According to r2SCAN+rVV10, an isolated slab with 7 metal-atom layers built from bulk P21/c ZrO2 in the (-101) orientation (pristine surface) (remark: not checked against measurements) has a surface stress fxx (x along the 5.23 Å cell edge, tensile > 0) of -3.65 N/m, a surface stress perpendicular to the 5.23 Å cell edge (tensile positive) of 1.23 N/m and a magnitude of the surface shear stress along the 5.23 Å cell edge of 0.12 N/m.